DFT results

| Formula | Space group | System | Functional | Remark | Result |
|---|---|---|---|---|---|
| SiMeCl3 adsorbed on bare Ge(100), with buckled dimers (p(2×2)) | - | coverage 0.78 per nm², reacted: split into SiCH3Cl2 (on Ge) and Cl (on Ge), 1 Si-Cl bond opened | HSE06-D3//r2SCAN+rVV10 | the same calculation in r2SCAN+rVV10 missed its lab check; other products may be lower | reactive adsorption energy E<sub>ads</sub> vs. gas-phase adsorbate (more negative = stronger binding) -1.91 eV |
| CrB-type molybdenum monoboride | - | (100) top surface, current along [001], single crystal with fully diffuse surfaces | r2SCAN + a Boltzmann size-effect model | not checked against measurements; its bulk resistivity comes from a calculation that missed its lab check | 295 K resistivity of a 5 nm-thick film 15.9 μΩ cm; 295 K resistivity of a 10 nm-thick film 13.0 μΩ cm; 295 K resistivity of a 20 nm-thick film 11.5 μΩ cm |
| polar orthorhombic (Pca21) ZrO2 with Al on 6.25% of the cation sites, compensating vacancies on 1.56% of the O sites and uncompensated vacancies on 3.12% of the O sites | - | stress-free, one quasi-random Zr30Al2O61 cell, single domain, axis 1 the long one and 3 along the polarization as counted from fluorite | r2SCAN+rVV10 | not checked against measurements | elastic stiffness coefficient c11 (Voigt notation) 340 GPa; elastic stiffness coefficient c22 (Voigt notation) 370 GPa; elastic stiffness coefficient c33 (Voigt notation) 365 GPa; elastic stiffness coefficient c23 (Voigt notation) 129 GPa; elastic stiffness coefficient c13 (Voigt notation) 111 GPa; elastic stiffness coefficient c12 (Voigt notation) 140 GPa |
| gaseous LaI3 | - | name: lanthanum triiodide | ωB97X-D3(BJ) | - | La–I distance (center to ligand) 2.904 Å; iodine–lanthanum–iodine angle 120 ° |
| rock salt AlN with Zn on 12.5% of the cation sites and Zr on 12.5% of the cation sites | - | stress-free, one quasi-random Al36Zn6Zr6N48 cell | DFT (LDA) | not checked against measurements | cell parameter a 4.139 Å |
| low-density amorphous InGaZnO<sub>4</sub> (5.53 g/cm³) | - | Ga atom (bonded to 5 O; 3.24 Å from the defect) at an O vacancy (charge 0; the missing O was bonded to 3 In and 1 Ga; nearest metals In at 1.5 Å, Ga at 1.8 Å, In at 2.6 Å, In at 2.7 Å and Ga at 3.2 Å) | DFT-r2SCAN | not checked against measurements; a learned potential made the glass; includes a lasting rearrangement of the glass; with the core hole its sign may differ | initial-state Ga 1s binding energy relative to the average for gallium in the defect-free film 0.39 eV; initial-state ΔBE(Ga 1s) vs. the same atom without the defect 0.18 eV |
| clean, atomically smooth (210) surface of body-centered cubic molybdenum | - | primitive surface cell | LAK + Boltzmann transport | the same calculation in r2SCAN missed its lab check | 1 - p (0 for a specular surface) 0.773; Δρ·d per surface, thick-film limit, averaged over current directions 9.53 μΩ cm nm; thickness-normalised excess resistivity Δρ·d for one surface of a thick film, current in the [001] direction 9.35 μΩ cm nm; thickness-normalised excess resistivity Δρ·d for one surface of a thick film, current in the [1-20] direction 9.72 μΩ cm nm; degree of diffuse electron scattering 1 - p without relaxation (0 when purely specular) 0.700; slope of film resistivity versus inverse thickness per surface, thick-film limit, if surface scattering were fully diffuse 12.34 μΩ cm nm |
| the gas-phase reaction Rh(MeCp)(C4H6) → Rh(C4H6) + MeCp | - | C4H6: butadiene | PBE0-D3(BJ) | not checked against measurements | reaction enthalpy for bond cleavage at 298 K 419.0 kJ/mol; entropy change of the reaction at 298 K and 1 bar 220 J/(mol K) |
| nickel disilicide | Fm-3m | randomly distributed Ni vacancies, 5.8 per 100 lattice sites, or 17% of the Ni sites, atoms at rest, averaged over directions | LDA + Kubo-Greenwood on PBEsol geometries | not checked against measurements | electrical resistivity in the T → 0 limit 45.8 μΩ cm; residual electrical resistivity normalized by defect concentration 7.9 μΩ cm per % of sites |
| platinum dialuminide(100) surface | Fm-3m | fluorite-type structure, 17.7 Å slab, relaxed in the 1×1 cell, cut between atomic planes 1.47 Å apart, with Pt outermost on one side and Al on the other, on the side cut with Al outermost, for the Pt atom 1.29 Å below the outermost atom | DFT-r2SCAN | - | atomic displacement along the outward surface normal from the bulk-truncated position 0.11 Å; in-plane displacement from the bulk position 0.00 Å; net Bader charge -4.42 e; minimum Pt-Al distance 2.451 Å |
| Σ55 (756)[11-2] symmetric tilt grain boundary in bcc Nb | - | - | r2SCAN + Landauer transport | this method missed its lab check; may not be converged | areal resistance 0.496 fΩ m²; mean reflection coefficient for electrons 48.2 %; Landauer conductance divided by cross-sectional area 0.9709 ×10¹⁵ S/m² |
| amorphous multicomponent oxide with In, Ga and Zn cations in a mole ratio of 2:1:2 | - | Zn atom (neighbours O at 1.86, 1.90 and 1.97 Å; nearest metal Ga at 2.83 Å; 2.01 Å from the defect) at an O vacancy (charge +1; the missing O was bonded to 1 In, 1 Ga and 1 Zn; nearest metals Ga at 1.7 Å, Zn at 2.0 Å, In at 2.1 Å, In at 3.3 Å and Zn at 3.4 Å) | LAK on r2SCAN geometries | not checked against measurements; a learned potential made the glass; the structure isn't a minimum in HSE06; the isotropic part lacks core polarization; this form is never the stable one in HSE06 | contact hyperfine coupling to the Zn-67 nucleus 8.2 MHz; smallest-magnitude ⁶⁷Zn A-tensor principal component -2.3 MHz; principal value of A(⁶⁷Zn) with the second-largest magnitude 4.4 MHz; ⁶⁷Zn HFC tensor principal value of greatest magnitude 22.5 MHz |